{"formula": "CaCu2Ga3", "sg": "P6/mmm", "xc": "GAM", "near-Fermi-level density of states (DOS, window half-width ≈ 0.2 eV) [states/eV per atom]": 0.264}
{"formula": "Y4AuZn", "sg": "P4/mmm", "xc": "r²SCAN", "near-Fermi-level density of states (DOS, window half-width ≈ 0.2 eV) [states/eV per atom]": 1.291}
{"formula": "TiZnIn2", "sg": "P4/mmm", "case": "on the lattice of ScZnIn2", "xc": "PBEsol+DMFT", "largest persistent d-electron local moment in the paramagnet [Bohr magnetons]": 0.217, "largest instantaneous d-electron local moment [Bohr magnetons]": 1.729, "quasi-particle mass in units of the bare band mass": 1.236}
{"formula": "Li2TlBiBr6", "sg": "R-3", "xc": "GGA-PBEsol", "static dielectric constant": 13.2}